First-principles data

Calculations on Fe3GaB4 [Pmmm] with r2SCAN meta-GGA yield a density of 6.78 g/cm^3, an energy relative to competing phases of 123 meV/atom, a cohesive energy per atom of 5.26 eV atom⁻¹ and a density of states at the Fermi level of 0.28 per eV per atom. Calculations on triclinic CaGe2O5 with r2SCAN meta-GGA yield a density of 4.83 g/cm^3, an energy relative to competing phases of 6 meV/atom and a cohesive energy per atom of 5.26 eV atom⁻¹. In the lab, CaGe2O5 (phase not stated) shows a density of 4.86 g/cm³. Calculations on Ti5Ta3Al2B8C2 [P6_3/mmc] with r2SCAN meta-GGA yield a density of 7.28 g/cm^3, an energy relative to competing phases of 40 meV/atom, a cohesive energy per atom of 6.87 eV atom⁻¹ and a density of states at the Fermi level of 0.17 per eV per atom. Calculations on SrBi2O4 [C2/m] with r2SCAN+U yield a density of 6.71 g/cm^3 and an energy relative to competing phases of 44 meV/atom. Calculations on BaAg2SiS4 [I-42m] with r2SCAN meta-GGA yield a density of 4.58 g/cm^3, an energy relative to competing phases of -26 meV/atom and a cohesive energy per atom of 4.09 eV atom⁻¹. With r2SCAN+rVV10, we obtain for Cs2GeSb2 [C2/c] a density of 4.65 g/cm^3, an energy relative to competing phases of 35 meV/atom and a cohesive energy per atom of 2.70 eV atom⁻¹. With r2SCAN meta-GGA, we obtain for AlGe14Si [F-43m] a density of 4.88 g/cm^3, an energy relative to competing phases of 30 meV/atom, a cohesive energy per atom of 3.88 eV atom⁻¹ and a density of states at the Fermi level of 0.20 per eV per atom. With r2SCAN meta-GGA, we obtain for Li2Ni2Ga2Al [R-3m] a density of 5.63 g/cm^3, an energy relative to competing phases of 18 meV/atom, a cohesive energy per atom of 3.55 eV atom⁻¹ and a density of states at the Fermi level of 0.30 per eV per atom. With r2SCAN+rVV10, we obtain for SrBiTiO3F3 [Pc] a density of 6.42 g/cm^3, an energy relative to competing phases of 49 meV/atom and a cohesive energy per atom of 5.47 eV atom⁻¹. Calculations on Cs2C12Te3 [Pm] with r2SCAN+rVV10 yield a density of 3.64 g/cm^3, an energy relative to competing phases of 54 meV/atom, a cohesive energy per atom of 6.19 eV atom⁻¹ and a density of states at the Fermi level of 0.12 per eV per atom. With r2SCAN meta-GGA, we obtain for Lu3Hf2N5 [R-3m] a density of 12.69 g/cm^3, an energy relative to competing phases of 4 meV/atom, a cohesive energy per atom of 7.01 eV atom⁻¹ and a density of states at the Fermi level of 0.18 per eV per atom. With r2SCAN+rVV10, we obtain for PbZn31Te32 [P-4m2] a density of 5.73 g/cm^3, an energy relative to competing phases of 24 meV/atom and a cohesive energy per atom of 2.62 eV atom⁻¹. Calculations on ZnNiGeO4 [P4_122] with r2SCAN+U yield a density of 6.06 g/cm^3 and an energy relative to competing phases of -27 meV/atom. Calculations on Ru2Ir2Si3As [P2_1/c] with r2SCAN meta-GGA yield a density of 11.04 g/cm^3, an energy relative to competing phases of 45 meV/atom, a cohesive energy per atom of 6.07 eV atom⁻¹ and a density of states at the Fermi level of 0.21 per eV per atom. Calculations on CsCo20Ge6 [P-3m1] with r2SCAN meta-GGA yield a density of 7.95 g/cm^3, an energy relative to competing phases of 114 meV/atom, a cohesive energy per atom of 4.34 eV atom⁻¹ and a density of states at the Fermi level of 0.62 per eV per atom. Calculations on Ti5Au4C4 [R-3m] with r2SCAN meta-GGA yield a density of 10.48 g/cm^3, an energy relative to competing phases of 1 meV/atom, a cohesive energy per atom of 5.92 eV atom⁻¹ and a density of states at the Fermi level of 0.24 per eV per atom. Calculations on BaO2 [Pa-3] with r2SCAN+rVV10 yield a density of 5.00 g/cm^3 and a cohesive energy per atom of 4.60 eV atom⁻¹. As measured, BaO2 (tetragonal, I4/mmm) has a density of 5.43 g/cm³. Calculations on TaW3C4 [P-6m2] with r2SCAN meta-GGA yield a density of 15.19 g/cm^3, an energy relative to competing phases of 118 meV/atom, a cohesive energy per atom of 7.98 eV atom⁻¹ and a density of states at the Fermi level of 0.33 per eV per atom. With r2SCAN+rVV10, we obtain for Co2SbAs [P-6m2] a density of 8.78 g/cm^3, an energy relative to competing phases of 108 meV/atom, a cohesive energy per atom of 4.03 eV atom⁻¹ and a density of states at the Fermi level of 0.59 per eV per atom. With r2SCAN+rVV10, we obtain for ErBiS3 [Pnma] a density of 6.44 g/cm^3 and an energy relative to competing phases of 28 meV/atom. Calculations on TiMoN2 [P-6m2] with r2SCAN meta-GGA yield a density of 7.26 g/cm^3, a cohesive energy per atom of 6.14 eV atom⁻¹ and a density of states at the Fermi level of 0.257 per eV per atom. With r2SCAN meta-GGA, we obtain for LuMgNi4 [F-43m] a density of 8.87 g/cm^3, an energy relative to competing phases of -35 meV/atom, a cohesive energy per atom of 4.48 eV atom⁻¹ and a density of states at the Fermi level of 0.69 per eV per atom. Calculations on MnPd4 [I4/m] with r2SCAN meta-GGA yield a density of 10.69 g/cm^3, an energy relative to competing phases of 9 meV/atom, a cohesive energy per atom of 4.22 eV atom⁻¹ and a density of states at the Fermi level of 0.97 per eV per atom. Calculations on Hf2GaB2Bi [Imm2] with DFT (PBEsol) yield a density of 11.47 g/cm^3, an energy relative to competing phases of 108 meV/atom and a density of states at the Fermi level of 0.26 per eV per atom.